a-Ge33.5S66.5 (at.%)
functional: r2SCAN+D3
remark: a learned potential made the glass
formation energy: -0.271 eV/atom

a-In5Ge32Sb12Se51 (at.%)
functional: r2SCAN+rVV10
remark: a learned potential made the glass
density: 5.015 g/cm³
Young's modulus: 28.0 GPa
mean coordination: 2.98
mean bond length: 2.553 Å
formation energy: -0.174 eV/atom

a-SiO2–B2O3–Li2O (84.4 mol% SiO2, 9.2 mol% B2O3, 6.4 mol% Li2O)
functional: r2SCAN with HSE06's shift
remark: a learned potential made the glass
computed Tauc gap: 7.78 eV
refractive index at 633 nm: 1.480

a-Al0.6Si0.26B0.14O1.09N0.36
functional: r2SCAN with HSE06's shift
remark: a learned potential made the glass
computed Tauc gap: 5.25 eV
refractive index at 633 nm: 1.737

a-HfO2–Ta2O5–GeO2 (71.1 mol% HfO2, 20.5 mol% Ta2O5, 8.4 mol% GeO2)
functional: r2SCAN with HSE06's shift
remark: a learned potential made the glass
computed Tauc gap: 5.08 eV
refractive index at 633 nm: 2.067

a-H42Si58 (density 1.776 g/cm³)
functional: DFT-r2SCAN
remark: a learned potential made the glass
static dielectric constant: 9.29

amorphous Si89Ca11 oxynitride with 33% N
functional: r2SCAN+rVV10
remark: a learned potential made the glass
density: 2.680 g/cm³
Young's modulus: 118 GPa
mean coordination of the cations: 4.23
mean bond length: 1.797 Å
formation energy: -2.31 eV/atom

a-Hf0.59Al0.41O1.56N0.15
functional: r2SCAN+rVV10
remark: a learned potential made the glass
density: 7.411 g/cm³
Young's modulus: 146 GPa
mean coordination of the cations: 5.64
mean bond length: 2.020 Å
formation energy: -3.34 eV/atom

amorphous In35Al27Zn20Sn18 oxide
functional: r2SCAN with HSE06's shift
remark: a learned potential made the glass
refractive index at 633 nm: 1.962

amorphous Ge22Se78
functional: DFT-HSE06
remark: a learned potential made the glass
computed gap without tail states: 2.34 eV

a-SiO2–Al2O3–B2O3 (77.3 mol% SiO2, 14.1 mol% Al2O3, 8.6 mol% B2O3)
functional: r2SCAN with HSE06's shift
remark: a learned potential made the glass
computed Tauc gap: 7.12 eV
refractive index at 633 nm: 1.506

amorphous Y52Sr25Hf23 oxide
functional: r2SCAN with HSE06's shift
remark: a learned potential made the glass
computed Tauc gap: 5.18 eV
refractive index at 633 nm: 1.952